Calculated properties

compound	symmetry	theory	result
RhLa2Ge3	Pmm2, #25	DFT (r2SCAN)	La 5d partial density of states at the Fermi level per eV per La atom 0.42; La 4f partial density of states at the Fermi level per eV per La atom 0.071; Rh 4d partial density of states at the Fermi level per eV per Rh atom 0.46; Ge 4s partial density of states at the Fermi level per eV per Ge atom 0.022; Ge 4p partial density of states at the Fermi level per eV per Ge atom 0.25
Ti2VRh	P4/mmm	DFT (r2SCAN)	maximum sphere-projected spin moment 1.51 Bohr magnetons
Ga2Au2Mg2Y	R-3m, #166	DFT (r2SCAN)	EFG tensor eigenvalue V_zz for Ga 11.7 ×10²¹ V/m²; electric field gradient asymmetry η at the gallium nucleus 0.00; magnitude of the Ga quadrupole coupling constant 48.3 MHz; highest-frequency Ga NQR line 24.2 MHz
PuBiSrO6	P-31c, #163	r2SCAN+U	mean atoms-in-molecules (AIM) basin volume for Sr 18.3 Å3; mean atoms-in-molecules (AIM) basin volume for Bi 18.8 Å3; mean atoms-in-molecules (AIM) basin volume for Pu 13.2 Å3; mean atoms-in-molecules (AIM) basin volume for O 16.4 Å3
Er2CF2	P-3m1, #164	DFT (r2SCAN)	electron density-of-states effective mass 1.3 mₑ; effective density of states in the conduction band at 300 K 3.9e+19 per cm³; CB1–CB2 separation 3.11 eV; effective mass of a hole (m*_h) 2.3 mₑ; valence-band density-of-states effective mass 7.9 mₑ; effective DOS N_v (T = 300 K) 5.5e+20 per cm³
Fe3Li9O2F14	P-1, #2	r2SCAN+U	theoretical smallest direct band-gap energy E_g,dir 1.98 eV
ZnDyRbTe3	Cmcm, #63	r2SCAN+rVV10	hole effective mass along a 0.18 mₑ; hole effective mass along the c axis 1.5 mₑ; hole effective mass along the b axis 1.9 mₑ
GaAu8Cu6	R-3, #148	DFT (r2SCAN)	magnitude of the Ga quadrupole coupling constant 42.6 MHz; highest-frequency Ga NQR line 21.3 MHz
Pb2BaSe3	Immm, #71	r2SCAN + SOC	valence-band spin-splitting energy 0.00 meV; valence-band linear Rashba/Dresselhaus spin-splitting coefficient 0.00 eV Å; conduction-band spin splitting 0.00 meV; linear spin-splitting coefficient of the conduction band 0.00 eV Å
Tl2Rb2Te3	C2/m, #12	r2SCAN+rVV10	Bader partial charge averaged over Rb sites 0.80 e; Bader partial charge averaged over Tl sites 0.37 e; Bader partial charge averaged over Te sites -0.78 e
Co2ScB2C	I4/mmm, #139	DFT (r2SCAN)	mean atoms-in-molecules (AIM) basin volume for Sc 9.8 Å3; mean atoms-in-molecules (AIM) basin volume for Co 11.3 Å3; mean atoms-in-molecules (AIM) basin volume for B 6.6 Å3; mean atoms-in-molecules (AIM) basin volume for C 14.2 Å3
Sn3Ge2Te6	R-3m, #166	r2SCAN+rVV10	Te 5s orbital occupancy per atom 1.8; E_F-referenced center of mass of the occupied Te 5s partial DOS -11.26 eV; Te 5p orbital occupancy per atom 4.2; E_F-referenced center of mass of the occupied Te 5p partial DOS -2.83 eV